Compound & Space group & System & Method & Remark & Result \\
\hline
Te (tellurium) & P3$_{1}$21, trigonal & +0.5% uniaxial strain along [0001] & GGA-PBEsol & doubtful: it relaxed to a cell whose proportions differ from the given one's by over 8% & energy relative to the unstrained structure 0.134 meV/atom; uniaxial stress (tension positive) 0.277 GPa \\
zinc-blende SiGe & F-43m & +2.25% uniaxial strain along [110] & mBEEF & - & energy relative to the unstrained structure 4.113 meV/atom; uniaxial stress (tension positive) 3.041 GPa \\
4H-Ag & P63/mmc & +2% biaxial strain in the (0001) plane, other dimensions held & r2SCAN-L & doubtful & energy relative to the unstrained structure 8.763 meV/atom \\
ZnPdLa$_{2}$As$_{2}$O$_{2}$ & P$\bar{4}$m2, tetragonal & +2.4% biaxial strain in the (110) plane & MACE-MPA-0 (machine-learned potential) & - & energy relative to the unstrained structure 8.565 meV/atom; half-trace of the in-plane stress tensor (compression negative) 2.988 GPa \\
SnGeO$_{4}$ & Pmmm, orthorhombic & +4.5% uniaxial strain along [100], other dimensions held & MACE-MPA-0 (machine-learned potential) & - & energy relative to the unstrained structure 25.35 meV/atom; uniaxial stress (tension positive) 15.28 GPa \\
CrB4 & Immm & -0.8% biaxial strain in the (001) plane & PET-OMAD-S (machine-learned potential) & - & energy relative to the unstrained structure 1.759 meV/atom; half-trace of the in-plane stress tensor (compression negative) -4.937 GPa \\
ZnSe (zinc selenide) & P3m1, trigonal & +2% biaxial strain in the (0001) plane & r²SCAN & - & energy relative to the unstrained structure 7.365 meV/atom; half-trace of the in-plane stress tensor (compression negative) 2.519 GPa \\
AlFeCr$_{2}$ & Pmmm, orthorhombic & -1.2% biaxial strain in the (001) plane & PET-OMat-S (machine-learned potential) & - & energy relative to the unstrained structure 2.591 meV/atom; half-trace of the in-plane stress tensor (compression negative) -3.258 GPa \\
Ga$_{2}$Rb$_{2}$SiGe & P$\bar{6}$m2, hexagonal & +3% biaxial strain in the (0001) plane, other dimensions held & SCAN & - & energy relative to the unstrained structure 17.85 meV/atom; half-trace of the in-plane stress tensor (compression negative) 2.940 GPa \\
AlInPSb & Pmm2, orthorhombic & -3% biaxial strain in the (001) plane & GGA-PBEsol & - & energy relative to the unstrained structure 14.16 meV/atom; half-trace of the in-plane stress tensor (compression negative) -2.830 GPa \\
Ni$_{4}$N (tetranickel nitride) & Pm$\bar{3}$m, cubic & +2.4% biaxial strain in the (001) plane, other dimensions held & CHGNet 0.3.0 (machine-learned potential) & - & energy relative to the unstrained structure 15.82 meV/atom; half-trace of the in-plane stress tensor (compression negative) 9.685 GPa \\
NbO (niobium monoxide) & Pm$\bar{3}$m, cubic & +1% uniaxial strain along [111], other dimensions held & PET-OMat-S (machine-learned potential) & - & energy relative to the unstrained structure 1.514 meV/atom; uniaxial stress (tension positive) 3.671 GPa \\
Ti$_{2}$Ba$_{3}$S$_{6}$ & I4/mmm, tetragonal & -1% biaxial strain in the (001) plane & r²SCAN & doubtful & energy relative to the unstrained structure 2.144 meV/atom; half-trace of the in-plane stress tensor (compression negative) -1.420 GPa \\
GaAl2P3 & Imm2 & +3% biaxial strain in the (001) plane & r²SCAN & - & energy relative to the unstrained structure 15.47 meV/atom; half-trace of the in-plane stress tensor (compression negative) 3.941 GPa \\
LiRhF4 & Cmmm & +2.4% uniaxial strain along [010] & PET-MAD-S 1.6 (machine-learned potential) & - & energy relative to the unstrained structure 0.774 meV/atom; uniaxial stress (tension positive) 0.873 GPa \\
TaNO & C2/m, monoclinic & +2.4% biaxial strain in the (100) plane, other dimensions held & GGA-PBEsol & - & energy relative to the unstrained structure 24.97 meV/atom; half-trace of the in-plane stress tensor (compression negative) 11.80 GPa \\